## amorphous 10:1:1 indium-gallium-zinc oxide, In atom (bonded to 4 O; to 5 O without the defect; 2.55 Å from the defect) at an O vacancy (charge +2; the missing O was bonded to 4 In; nearest metals In at 2.1 Å, In at 2.2 Å, In at 2.5 Å, In at 2.6 Å and Zn at 3.4 Å)
r²SCAN results
remark: not checked against measurements; a learned potential made the glass; without the cell's charged background, about 0.2 eV higher per unit of positive charge; with the core hole its sign may differ
In 1s binding energy shift without final-state effects, relative to the In average in the defect-free film: 0.40 eV
change in the atom's initial-state In 1s binding energy on introducing the defect: 0.32 eV

## InGaZnO4 quenched into the amorphous state at 3 K ps⁻¹, In atom (bonded to 5 O; 2.62 Å from the defect) (the higher in shift of 2 such) at interstitial H (charge +1; as a hydroxyl; nearest metals In at 2.6 Å, In at 2.6 Å, In at 2.6 Å, Zn at 2.7 Å and Zn at 3.0 Å)
r²SCAN results
remark: not checked against measurements; a learned potential made the glass; without the cell's charged background, about 0.2 eV higher per unit of positive charge; with the core hole its sign may differ
In 1s binding energy shift without final-state effects, relative to the In average in the defect-free film: 0.45 eV
change in the atom's initial-state In 1s binding energy on introducing the defect: 0.02 eV

## amorphous indium-gallium oxide (3:1 In:Ga), In atom (bonded to 6 O; 3.58 Å from the defect) at an O vacancy holding two H (charge +2; as one H on metal and a hydroxyl; the missing O was bonded to 3 In and 1 Ga; nearest metals Ga at 2.0 Å, In at 2.1 Å, In at 2.2 Å, In at 2.4 Å and In at 3.6 Å)
r²SCAN results
remark: not checked against measurements; a learned potential made the glass; without the cell's charged background, about 0.2 eV higher per unit of positive charge; with the core hole its sign may differ
In 1s binding energy shift without final-state effects, relative to the In average in the defect-free film: 0.08 eV
change in the atom's initial-state In 1s binding energy on introducing the defect: 0.15 eV

## amorphous indium-zinc oxide (2:1 In:Zn), In atom (with a share of the trapped electrons; neighbours O at 2.02, 2.06, 2.13 and 2.14 Å; nearest metal In at 3.05 Å; 3.73 Å from the defect) at an O vacancy (charge 0; the missing O was bonded to 3 In and 1 Zn; nearest metals In at 1.6 Å, Zn at 1.8 Å, In at 2.0 Å, In at 2.9 Å and In at 3.7 Å)
r²SCAN results
remark: not checked against measurements; a learned potential made the glass; includes a lasting rearrangement of the glass; with the core hole its sign may differ
In 1s binding energy shift without final-state effects, relative to the In average in the defect-free film: 0.36 eV
change in the atom's initial-state In 1s binding energy on introducing the defect: 0.27 eV

## amorphous In-Zn oxide (In:Zn = 1:2), In atom (with a share of the trapped electrons; neighbours O at 2.13, 2.15, 2.31 and 2.49 Å; nearest metal Zn at 2.71 Å; 1.71 Å from the defect) at an O vacancy with one H 3.9 Å away (charge -1; as H on metal; the missing O was bonded to 1 In and 3 Zn; the metals nearest to the vacant site are In at 1.7 Å, Zn at 1.8 Å, In at 2.4 Å, In at 2.5 Å and Zn at 3.2 Å)
r²SCAN results
remark: not checked against measurements; a learned potential made the glass; it may ionize in a larger cell; metals trap two of the electrons, and in HSE06 such forms are almost never as stable as charge +1; includes a lasting rearrangement of the glass; without the cell's charged background, about 0.2 eV higher per unit of positive charge; with the core hole its sign may differ
In 1s binding energy shift without final-state effects, relative to the In average in the defect-free film: 0.47 eV
change in the atom's initial-state In 1s binding energy on introducing the defect: 0.45 eV

## amorphous indium-gallium oxide (1:1 In:Ga), In atom (bonded to 6 O; 3.64 Å from the defect) at an O vacancy holding two H (charge +2; as one H on metal and a hydroxyl; the missing O was bonded to 3 In and 1 Ga; nearest metals In at 2.0 Å, In at 2.2 Å, Ga at 2.4 Å, In at 2.8 Å and In at 3.8 Å)
r²SCAN results
remark: not checked against measurements; a learned potential made the glass; without the cell's charged background, about 0.2 eV higher per unit of positive charge; with the core hole its sign may differ
In 1s binding energy shift without final-state effects, relative to the In average in the defect-free film: 0.57 eV
change in the atom's initial-state In 1s binding energy on introducing the defect: 0.36 eV

## amorphous 3:1:1 indium-gallium-zinc oxide, In atom (bonded to 5 O; 3.69 Å from the defect) at an O vacancy (charge +2; the missing O was bonded to 1 In and 2 Ga; nearest metals Ga at 2.1 Å, Ga at 2.2 Å, In at 2.8 Å, In at 3.4 Å and In at 3.5 Å)
r²SCAN results
remark: not checked against measurements; a learned potential made the glass; without the cell's charged background, about 0.2 eV higher per unit of positive charge; with the core hole its sign may differ
In 1s binding energy shift without final-state effects, relative to the In average in the defect-free film: -0.28 eV
change in the atom's initial-state In 1s binding energy on introducing the defect: 0.03 eV

## amorphous 3:2:1 indium-gallium-zinc oxide, In atom (neighbours O at 2.08, 2.14, 2.22 and 2.33 Å; H at 1.76 Å; nearest metal Ga at 2.88 Å; 1.76 Å from the defect) at interstitial H (charge -1; as H on metal; nearest metals In at 1.8 Å, In at 2.2 Å, Ga at 3.0 Å, Zn at 3.6 Å and In at 3.7 Å)
r²SCAN results
remark: not checked against measurements; a learned potential made the glass; usually not the lowest form at this charge; includes a lasting rearrangement of the glass; without the cell's charged background, about 0.2 eV higher per unit of positive charge; with the core hole its sign may differ
In 1s binding energy shift without final-state effects, relative to the In average in the defect-free film: 0.49 eV
change in the atom's initial-state In 1s binding energy on introducing the defect: 0.24 eV

## amorphous indium-zinc oxide (5:1 In:Zn), In atom (bonded to 6 O; 3.67 Å from the defect) at interstitial H (charge -1; as a hydroxyl; nearest metals Zn at 2.2 Å, In at 2.3 Å, In at 2.6 Å, In at 2.8 Å and In at 3.4 Å)
r²SCAN results
remark: not checked against measurements; a learned potential made the glass; it may ionize in a larger cell; metals trap two of the electrons, and in HSE06 such forms are almost never as stable as charge +1; without the cell's charged background, about 0.2 eV higher per unit of positive charge; with the core hole its sign may differ
In 1s binding energy shift without final-state effects, relative to the In average in the defect-free film: -0.21 eV
change in the atom's initial-state In 1s binding energy on introducing the defect: 0.09 eV